Calculated properties

PBEsol gives Ba4Ti3O10 in the Ruddlesden-Popper structure ((001) film at +2% biaxial strain, space group Fmm2, the ideal Ruddlesden-Popper cell's axes a ≤ b) (remark: not checked against measurements; the cell is polar, so this may be a frozen ferroelectric's response) an ionic polarization from formal charges of 23.6 μC/cm².
LDA gives Zn-alloyed BaZrO3 perovskite with 1 Zn on the Ba sublattice per 8 formula units (stress-free, space group P1, pseudocubic axes a ≤ b ≤ c) (remark: not checked against measurements; the cell is polar, so this may be a frozen ferroelectric's response; includes local shifts around the defects) an ionic polarization from formal charges of 16.7 μC/cm².
r2SCAN+rVV10 gives anatase TiO2 with 1 In for Ti and 1 V for Ti in 16 formula units (lowest arrangement found, stress-free, space group P1, the ideal anatase cell's axes a ≤ b) (remark: not checked against measurements; the cell is polar, so this may be a frozen ferroelectric's response; includes local shifts around the defects) an ionic polarization from formal charges of 5.5 μC/cm².
PBEsol gives K/Ta co-substituted Sr5Ti4O13 (Ruddlesden-Popper phase, 1 K replacing Sr and 1 Ta replacing Ti in 2 f.u.) (lowest arrangement found, stress-free, space group C2, the ideal Ruddlesden-Popper cell's axes a ≤ b) (remark: not checked against measurements; the cell is polar, so this may be a frozen ferroelectric's response; includes local shifts around the defects) an ionic polarization from formal charges of 5.2 μC/cm².